First-principles data

[r2SCAN] vanadium monoxide (R-3): volume that the moments add = 8.91 %, magnetic deformation = 2.05 %
[r2SCAN] Lu2Fe17 (R-3m): volume that the moments add = 16.38 %, magnetic deformation = 3.07 %